First-principles data

aqueous cleavage of the Si-C bond of Si(OH)2-CH2 in the ring Si(OH)2CH2(SiH2CH2) (a cluster model of SiC or SiCO) by HF2⁻, explicit solvation by 3 further H2O, 1 mol dm⁻³ etchant, by an associative mechanism
functional: r2SCAN-D4/SMD//B3LYP-D4
remark: this method missed its lab check; the change with temperature is unreliable
lg(k/s⁻¹) per bond from Eyring theory at 80 °C and c(etchant) = 1 mol/L: 1.0

H<sub>2</sub>O<sub>2</sub>/NH<sub>3</sub>(aq) oxidation of the Si-H bond of Si(OH)-H at the edge of an H-passivated 10-Si-atom cage cut from bulk silicon, mimicking (100) silicon, microsolvated by 3 additional waters, 1 M etchant with its components preassociated, oxidation via a stepwise route
functional: ωB97M-V/C-PCM//B3LYP-D4
remark: this method missed its lab check
Gibbs free energy of the reactant complex relative to the separated reactants at 25 °C: 24.6 kJ/mol
G(TS1) − G(separated reactants) for Si–O bond formation with H transfer at 25 °C: 44.9 kJ/mol
ΔG(INT) vs. separated reactants (adduct, 25 °C): 33.8 kJ/mol
Gibbs free energy change from the separated reactants to the product complex at 25 °C: -412.1 kJ/mol

alpha-quartz SiO<sub>2</sub>, Hf<sub>Si</sub>-B<sub>Si</sub> complex, most stable configuration of each charge state
functional: HSE06
remark: the supercell may bias an open shell's anisotropy; not checked against measurements
(0/-1) charge transition level above the VBM at -1.5% hydrostatic volume change: 2.047 eV
(0/-1) charge transition level above the VBM at +1.5% hydrostatic volume change: 2.033 eV
CTL (0/-1) referenced to the valence band edge, -2% in-plane biaxial strain on (001): 2.103 eV
CTL (0/-1) from the valence band edge at -1% strain, [100] uniaxial loading, most favourable orientation: 2.054 eV
CTL (0/-1) from the valence band edge at +1% strain, [100] uniaxial loading, most favourable orientation: 2.011 eV

Ir<sub>3</sub>Ta (space group #221), (100) cleavage, L1₂, split between a mixed Ir+Ta plane and a pure Ir plane 1.95 Å apart
functional: r²SCAN
remark: not checked against measurements
relaxed W<sub>sep</sub> (1×1 cell, total for the two surfaces): 7.15 J/m^2
unrelaxed work of separation (both surfaces combined): 7.45 J/m^2
theoretical cohesive strength for rigid-block separation: 50.6 GPa
critical opening δ<sub>c</sub> at peak cohesive stress: 0.6 Å
rigid separation energy per cut bond: 0.88 eV

SiH<sub>2</sub>CH<sub>3</sub> adsorbate on Si-terminated NbSi<sub>2</sub>(10-12) bearing 16.3 F atoms nm⁻², surface cell area 1.53 nm²
functional: r2SCAN+rVV10//rev-vdW-DF2
remark: the same calculation in rev-vdW-DF2 missed its lab check on clean surfaces; the surface itself rearranges; the layer rearranges into a higher form than its reference, and a lower one may exist; the layer has a lower arrangement that the search missed; may include a further rebuilding of the surface
formation energy relative to CH<sub>4</sub>(g), SiH<sub>4</sub>(g) and H<sub>2</sub>(g): 0.66 eV
shift in adsorption energy vs. the clean surface (positive if weaker): 1.55 eV

periclase (MgO), Ca<sub>Mg</sub> defect, charge-neutral
functional: HSE06 (partly with r2SCAN force constants) + T-matrix
remark: not checked against measurements
lowest resonance frequency in phonon scattering from the phase shifts, including broad resonances: 11 THz

hydroxylated wurtzite ZnO(0001), with 5.6 bridging OH per nm², ordered monolayer of the aminosilane C8H21NSi (O-H* + R-SiMe2(NMe2) → O-SiMe2R* + HNMe2, R = butyl), areal density 2.77 nm⁻², 1-molecule supercell
functional: rev-vdW-DF2
remark: not checked against measurements; the polar slab has an unscreened field
ΔE<sub>rxn</sub> per molecule (vs uncoated surface + gas, negative if favourable): -1.13 eV
reaction energy per unit area relative to the uncoated surface and gas-phase molecules (negative = favorable): -3.1 eV/nm²

clean amorphous Al<sub>2</sub>O<sub>3</sub> surface, C atom (in C2H6In; bonded to 3 H and In; one of 2 alike) of reacted InMe3 (split into C2H6In (on O) and CH3 (on Al)), adsorbed at an areal density of 0.90/nm²
functional: r2SCAN on r2SCAN+rVV10 geometries
remark: one small patch, and a learned potential made the glass; other products may be lower
ground-state Bader charge of C: -0.36 e
final-state partial charge on C from Bader analysis, including the charge of the core hole: -1.20 e
screening electrons gained by the adsorbate with the core hole (Bader count, which overstates charge transfer): 0.12

GaSb:Te (F-43m, N_Te = 5.5×10²⁰ cm⁻³, 3.12% of Sb sites), neutral dopant superlattice, r2SCAN+rVV10 cell parameters of the undoped host
functional: r²SCAN
remark: rough, as the carriers share unlike valleys
mean lattice strain Δa/a on cell relaxation: 0.214 %
doping-induced linear strain coefficient β (ε = βN): 3.90 Å³

dissociation of SiHBr<sub>2</sub>* into SiHBr* and Br* on Si-terminated hexagonal MoSi<sub>2</sub>(10-11)
functional: rev-vdW-DF2
remark: not checked against measurements; the surface itself rearranges; a bond is so stretched that an adsorbate may be little more than its pieces
ΔE<sub>rxn</sub> (species adsorbed separately): -0.54 eV

the aqueous equilibrium [WO(C6H4O2)(C6H5O2)(OH)] + C6H6O2 ⇌ [WO(C6H4O2)(C6H5O2)2] + H2O, ligand, in any protonation state: catecholate
functional: r2SCAN-D4/SMD//B3LYP-D4 with 12 explicit outer waters
remark: not checked against measurements, and ωB97M-V/SMD's mean absolute error on binding constants is 2.5 log units
log10 equilibrium constant (25 °C): -4.9

GaAl<sub>3</sub>P<sub>4</sub> (space group #215), Bi<sub>Ga</sub> defect, alloy with an ordered atomic arrangement
functional: DD-RSH-CAM
PL band width W(300 K) for hole capture by the 0 state: 0.23 eV

a-InGaZnO<sub>4</sub> (low density, 4.75 g/cc), O atom (bonded to 1 In, 1 Ga and 1 Zn; 2.89 Å from the defect) at an O vacancy (charge 0; the missing O was bonded to 2 In and 1 Ga; nearest metals In at 1.5 Å, Ga at 1.7 Å, Zn at 2.5 Å, In at 2.7 Å and Ga at 3.0 Å)
functional: r²SCAN
remark: not checked against measurements; a learned potential made the glass; includes a lasting rearrangement of the glass; with the core hole its sign may differ
initial-state oxygen 1s core-electron binding energy minus its mean value in the film without defects: -0.15 eV
initial-state O 1s core-level binding energy shift relative to the same atom in the defect-free structure: -0.17 eV

SiH<sub>2</sub>Cl<sub>2</sub>(ads) → SiHCl<sub>2</sub>(ads) + H(ads) on Me-amd-precovered (3.2 nm⁻²) Co/Si-terminated CoSi(100), 1.56 nm² cell, Me-amd: N,N'-dimethylacetamidinate
functional: rev-vdW-DF2
remark: this method missed its lab check on clean surfaces' barriers; it may split as it lands; the layer has a lower arrangement that the search missed; only an estimate, as no saddle converged; the top lies below the separated reactants or products
E<sub>TS</sub> − E<sub>IS</sub>, with the adsorbed reactant as initial state: -0.05 eV

bare CoSi2(111), ending in a Si-Co-Si trilayer, ordered monolayer of the phosphonic acid C8H19O3P (R-PO(OH)2 → RPO3H* + ½ H2, R = octyl), 4.1 molecules per nm², 2 per cell
functional: rev-vdW-DF2
remark: this kind of calculation missed its lab check; such tilts were far too large; a packing that reacted further is lower, so the layer may not last; a proton has passed between the heads, so the equation gives their average form; includes a rearrangement of the surface
average tail tilt angle from the surface normal: 43 degrees

[Cr(C<sub>2</sub>H<sub>6</sub>NO)(H<sub>2</sub>O)<sub>4</sub>]2+ in water, octahedral, quartet, ligand bound by 1 alcohol O and 1 amine N; ligand, in any protonation state: ethanolamine
functional: B3LYP-D4/C-PCM with no outer waters
highest harmonic frequency: 3802 cm-1